{"compound": "4H-carborundum", "space_group": "#186", "system": "Mn-for-Si substitution, 4H polytype, charge -2, spin 5/2, on the hexagonal site of Si, about C3v symmetry, nucleus: C with 4 Si at 1.88 to 1.90 Å, 3.61 Å from the atom with the most spin, mean of 3 alike", "method": "DD-PBE0 on HSE06 geometries", "isotropic ¹³C hyperfine coupling constant [MHz]": 0.44, "anisotropic ¹³C HFC A_aniso (A∥ = A_iso + 2A_aniso) [MHz]": 0.37, "atomic spin population (Voronoi partitioning) [electrons]": 0.006}
{"compound": "carbon (C)", "space_group": "#227", "system": "substitutional Al dopant, charge +1, spin 1, about C3v symmetry, nucleus: C with 3 C at 1.51 Å and 1 Al at 1.76 Å, 2.93 Å from the atom with the most spin", "method": "HSE06", "remark": "probably depends on the cell's size", "isotropic ¹³C hyperfine coupling constant [MHz]": -2.92, "anisotropic ¹³C HFC A_aniso (A∥ = A_iso + 2A_aniso) [MHz]": -0.30, "atomic spin population (Voronoi partitioning) [electrons]": 0.006, "net s-electron spin within the atom's projector augmented-wave sphere [electrons]": -0.001, "p-orbital spin population in the atom's PAW sphere [electrons]": 0.005}